- orthorhombic MoCrB (Fmmm), wavelength: 250, thickness: 10: DFT-PBEsol smallest eigenvalue of the plasma frequency tensor 4.39 eV, ω_p,mid/ω_p,max (principal values) 0.83, 250 nm reflectivity 59 %, LSPR quality factor −ε′/ε″ (λ = 250 nm) 0.45, CIE L* 80, CIE a* 2